First-principles data

Crystal & Space group & Case & Functional & Remark & Result & measured \\
\hline
Hf2ZrAl & P4/mmm & neutral Hf-on-Zr antisite, 32-atom cell, from the pure elements & r²SCAN+SOC & doubtful: it includes the strain energy of another functional's geometry & E$_{form}$ 0.1 eV & - \\
Hf$_{3}$ZrS$_{8}$ & - & atomically thin sheet & N12-SX & - & CBM depth below vacuum 4.8 eV & - \\
K2VCl3F & Immm & (010) surface, 7.3 Å film & GGA-PBEsol & not the ground state & γ$_{surf}$ 0.3 J/m^2 & - \\
(100) Mg$_{2}$SnSiAs$_{4}$ surface & I$\bar{4}$ & 9.0 Å film & HISS & - & calculated electronic band gap 1.7 eV & - \\
In3TiSn2O6 & C2/m & - & GGA-PBEsol & - & formation energy per atom -1.4 eV/atom & - \\
Ca$_{10}$Bi$_{4}$O$_{3}$ & I4/mmm & substitutional N impurity at the O site (6-fold site), 1 in 6 & HSE & doubtful & substitution energy 2.2 eV & - \\
In$_{2}$ZrI$_{6}$ & R$\bar{3}$ & - & HISS & - & calculated electronic band gap 2.2 eV & - \\
(110) GdRhSi surface & Pnma & 3.7 Å film & GGA-PBEsol & - & near-Fermi-level density of states (DOS, window half-width ≈ 0.2 eV) 0.777 states/eV per atom; electron spin polarization in an energy window around E$_{F}$ -21.40 %; largest local magnetic moment (spin contribution) 6.991 μ_B & - \\
TeSO$_{4}$ & Cc & neutral vacant O site (site 4 of 4), 24-atom cell & GGA-PBEsol & - & calculated largest E$_{g}$ near the Fermi energy 1.939 eV; calculated HOMO-LUMO energy gap ΔE$_{HL}$ 1.939 eV & - \\
(11$\bar{2}$0) CaAuAs surface & P$\bar{6}$m2 & 10.8 Å film & GGA-PBEsol & - & γ$_{surf}$ 0.9 J/m^2 & - \\
VPt$_{2}$Pd$_{6}$ & Fmmm & substitutional Cu impurity at the Pt site, 1 in 6 & HSE & - & substitution energy -0.2 eV & - \\
stibnite antimony trisulfide & - & atomically thin sheet, 2 layers & rev-vdW-DF2 & - & calculated min. direct gap 1.299 eV & bulk Sb2S3 (Pnma): smallest direct gap 1.72 eV (single crystal, optical absorption) \\
NiCu4Al5 & P4/mmm & (101) surface, 8.7 Å film & GGA-PBEsol & doubtful & near-Fermi-level density of states (DOS, window half-width ≈ 0.2 eV) 0.288 states/eV per atom & - \\
CsLiMgS2 & I-4m2 & (100) surface, 6.2 Å film & GGA-PBEsol & - & valence band maximum below the vacuum level 4.4 eV & - \\
barium bromide & P31m & neutral vacant Ba site (site 2 of 2), 27-atom cell, Br-rich & HSE & doubtful: it includes the strain energy of another functional's geometry & E$_{form}$ 2.3 eV & - \\
Ru2Pt5AgAl7 & Cm & Ge substituting for Al (site 4 of 7), 1 in 21 & HSE & doubtful: the cells may differ in a second way, such as a distortion that only some of them made, so their differences needn't come from the stated change & near-Fermi-level density of states (DOS, window half-width ≈ 0.4 eV) 0.419 states/eV per atom & - \\
Ga$_{5}$Al$_{2}$As$_{7}$ & Imm2 & substitutional Ge impurity at the Ga site (site 3 of 3), 1 in 10 & HSE & doubtful: it includes the strain energy of another functional's geometry & substitution energy 1.8 eV & - \\
potassium hexafluoroiridate(IV) & P$\bar{3}$m1 & neutral He interstitial, 27-atom cell, from the pure elements & SOGGA & doubtful: it includes the strain energy of another functional's geometry & E$_{form}$ 0.8 eV & - \\
Ga2AlN3 & C2221 & (110) surface, 8.5 Å film & r²SCAN & - & average nearest-neighbor distance 1.865 angstrom; z$_{max}$ − z$_{min}$ of the slab's atomic positions 7.886 angstrom; shortest interatomic distance 1.801 angstrom & - \\
LiSnPbCl$_{5}$ & P1 & - & HSE & doubtful: it includes the strain energy of another functional's geometry & energy of mixing ΔE$_{mix}$ (reference states: LiSn$_{2}$Cl$_{5}$ and LiPb$_{2}$Cl$_{5}$, both in space group P1) -2.207 meV/atom & - \\
Y$_{2}$Al$_{3}$ & Cmcm & - & GGA-PBEsol & - & average volume per atom 22 Å³/atom & - \\
MgZn$_{2}$Se$_{2}$Te & P3m1 & neutral vacant Se site (site 2 of 4), 48-atom cell & HSE & - & average outward breathing displacement of the defect's nearest neighbours -0.199 angstrom; largest host-atom relaxation distance 1.174 angstrom & - \\
In6AlGa3P10 & Pm & - & GGA-PBEsol & - & formation energy per atom -0.3 eV/atom & - \\
Y$_{8}$C$_{3}$NSe$_{4}$ & R$\bar{3}$m & substitutional Cl impurity at the Se site (site 1 of 2), 1 in 8 & GGA-PBEsol & - & substitution energy -0.1 eV & - \\
(010) Sc$_{6}$Ir$_{5}$Pt surface & Cmmm & 13.3 Å film & r²SCAN & - & average nearest-neighbor distance 2.745 angstrom; z$_{max}$ − z$_{min}$ of the slab's atomic positions 11.41 angstrom; shortest interatomic distance 2.651 angstrom & - \\
NbMo$_{5}$Pt$_{2}$ & P$\bar{4}$m2 & neutral vacant Mo site (site 1 of 2), 32-atom cell, from the pure elements & GGA-PBEsol & - & E$_{form}$ 1.9 eV & - \\
Na2NiSnO4 & P2/m & neutral Na vacancy (site 2 of 2), 32-atom cell, from the pure elements & GGA-PBEsol & - & E$_{form}$ 2.1 eV & - \\
Al5P4As & Cm & (010) surface, 5.8 Å film & TM & - & valence band maximum below the vacuum level 5.6 eV & - \\
RhNiSi2 & P4mm & Co substituting for Ni, 25% Co & r²SCAN & - & a 3.159 angstrom; c-axis lattice parameter 4.953 angstrom; ⟨d⟩ from the doped site to its 10 NNs 2.553 angstrom; ΔV$_{atom}$/V$_{atom}$ -0.306 % & - \\
Te2As2S & R-3m & - & r²SCAN+D3(BJ) & - & CBM effective mass 0.11 m₀ & - \\
(010) YScGe$_{2}$ surface & Pmc2$_{1}$ & 5.6 Å film & HSE12 & - & calculated electronic band gap 0.0 eV & - \\
CdSnAsSb & I2$_{1}$2$_{1}$2$_{1}$ & neutral Cd-on-Sb antisite, 32-atom cell & HSE & - & calculated HOMO-LUMO energy gap ΔE$_{HL}$ 0.000 eV & - \\